Computed values

Formula  System  Theory  Remark  Adsorption energy penalty vs. the clean surface (positive = weaker binding) [eV]
HCHO adsorbed on CH-precovered Ir(111) with 3.9 CH per nm²  1.03 nm² cell  rev-vdW-DF2  this method missed its lab check on clean surfaces; an adsorbed state may be short-lived  0.22
O-precovered Mo(110) (11.4 O per nm²) with adsorbed Mo(C6H6)(CO)3  1.75 nm² cell  rev-vdW-DF2  this method missed its lab check on clean surfaces; the layer rearranges into a higher form than its reference, and a lower one may exist; it may split as it lands; the layer has a lower arrangement that the search missed  3.38
Cl-precovered Rh(111) (6.0 Cl per nm²) with adsorbed HCOOH  1.01 nm² cell  optB88-vdW//rev-vdW-DF2  the same calculation in rev-vdW-DF2 missed its lab check on clean surfaces; an adsorbed state may be short-lived  -0.01
adsorbed H atom on H-precovered Ru(0001), precoverage 10.1 × 10¹⁴ cm⁻²  1.59 nm² cell  optB88-vdW//rev-vdW-DF2  the same calculation in rev-vdW-DF2 missed its lab check on clean surfaces; the search may have missed a lower arrangement of the layer; the clean surface's cell may differ in width  0.08
SiHI2 adsorbed on Si-terminated CoSi2(111) precovered with 4.0 (Cp) per nm²  1.49 nm² cell  RPBE//rev-vdW-DF2  the same calculation in rev-vdW-DF2 missed its lab check on clean surfaces; the layer rearranges into a higher form than its reference, and a lower one may exist; an adsorbed state may be short-lived; the clean surface's cell may differ in width  2.47
SiH3Cl adsorbed on the silicon-terminated (112) face of tetragonal MoSi2 already covered with 19.4 molybdenum atoms per square nanometer  1.24 nm² cell  RPBE//rev-vdW-DF2  the same calculation in rev-vdW-DF2 missed its lab check on clean surfaces; an adsorbed state may be short-lived; it may split as it lands; it binds differently on the clean surface  -0.44
SiH3/NiSi(111) (Ni/Si termination, Cp precoverage 1.3 nm⁻²)  1.54 nm² cell  RPBE//rev-vdW-DF2  the same calculation in rev-vdW-DF2 missed its lab check on clean surfaces; the clean surface's cell may differ in width  -0.03
Al(CH3)3 adsorbed on Al-terminated RuAl(100) precovered with 2.5 acac per nm²  1.61 nm² cell, acac: acetylacetonate  optB88-vdW//rev-vdW-DF2  the same calculation in rev-vdW-DF2 missed its lab check on clean surfaces; the clean surface's cell may differ in width; it binds differently on the clean surface  -0.24
Si2H6* on Si-terminated C54-TiSi2(111) precovered by Cl* at 10.3 nm⁻²  1.36 nm² cell  optB88-vdW//rev-vdW-DF2  the same calculation in rev-vdW-DF2 missed its lab check on clean surfaces; the surface itself rearranges; the layer rearranges into a lower form than its reference; an adsorbed state may be short-lived; it may split as it lands; the layer has a lower arrangement that the search missed; may include a further rebuilding of the surface; it binds differently on the clean surface  0.11
SiH4 adsorbed on Co/Si-terminated CoSi(100) precovered with 8.5 Cl per nm²  1.17 nm² cell  optB88-vdW//rev-vdW-DF2  the same calculation in rev-vdW-DF2 missed its lab check on clean surfaces; the surface itself rearranges; it may split as it lands; it binds differently on the clean surface  0.69